- monoclinic Ga2 Se2 Te1 (Cm, No. 8): vdW-DF2 (remark: doubtful: the cell and its end members may not have kept one structure) energy of mixing ΔE<sub>mix</sub> (reference states: Ga<sub>2</sub>Se<sub>3</sub> and Ga<sub>2</sub>Te<sub>3</sub>, both in space group C2/m) 12.86 meV atom⁻¹
- monoclinic Ga2 Se1 Te2 (Cm, No. 8): rVV10 (remark: doubtful: the cell and its end members may not have kept one structure) energy of mixing ΔE<sub>mix</sub> (reference states: Ga<sub>2</sub>Se<sub>3</sub> and Ga<sub>2</sub>Te<sub>3</sub>, both in space group C2/m) 20.04 meV atom⁻¹